Calculated properties

the elementary step HI(ads) + Br(ads) → HBr(ads) + I(ads) on Mo(110) was studied in RPBE//rev-vdW-DF2 (remark: not checked against measurements), where its energy of reaction with all species adsorbed separately equals 0.11 eV.
Within optB88-vdW//r2SCAN+rVV10, the reaction Si(nBu)(OH)3 → Si(nBu)(OH)2* + OH* (Si(nBu)(OH)3 = butyltrihydroxysilane) on bare Ru(0001) (1.01 nm² cell) (remark: not checked against measurements) is found to have an energy of the adsorbed products relative to the separated reactants of -1.55 eV.